Computed values

* SnBiSbTe4 [P2]: DFT (PBE) average bond length from Sn to its 4 closest atoms 3.117 Å
* Sr2ZrTiO6 [I4/m], (100) slab, 5.6 Å thick: DFT (PBE) E_vac − E_VBM 5.39 eV
* BiSbSeTe2 [Cm]: r2SCAN meta-GGA volume per atom 33.6 Å³/atom
* CoNi2Al3 [P4/mmm], (110) surface, 8.0 Å film: DFT (PBE) workfunction 4.76 eV
* ZrNbZn2 [Amm2], (010) surface, 6.3 Å film: optB88-vdW (remark: doubtful: it includes the strain energy of another functional's geometry) surface formation energy 1.89 J/m2
* SrAg2Ge2 [I4/mmm], neutral silver-on-strontium antisite, vs. pure elements, 25 atoms/cell: r2SCAN meta-GGA formation enthalpy 3.74 eV
* HfNbC2 [P-6m2], (11-20) slab, 4.8 Å thick: DFT (PBE) mean nearest-neighbor separation 2.125 Å, vertical distance between the film's topmost and bottommost nuclei 3.163 Å, minimum interatomic distance 2.059 Å
* ordered WSe1.5Te0.5 [P3m1]: r2SCAN+rVV10 calculated maximum gap around the Fermi energy 0.841 eV, calculated energy of the lowest unoccupied state relative to the highest occupied state 0.841 eV